DFT results

N diffusion along the Σ11 (113)[1-10] symmetric tilt grain boundary in fcc Ir / RPBE (remark: the same calculation in r2SCAN missed its lab check) / N interstitial migration barrier along [1-10] 1.05 eV / N interstitial migration barrier along [33-2] 1.32 eV
diffusive transport of N in a bulk bcc W matrix / RPBE (remark: the same calculation in r2SCAN missed its lab check) / energy barrier for interstitial N migration 0.68 eV
N migration along the Σ5 (310)[001] symmetric tilt grain boundary in fcc Cu / RPBE (remark: the same calculation in r2SCAN missed its lab check) / N interstitial migration barrier along [001] 0.56 eV / N interstitial migration barrier along [1-30] 0.82 eV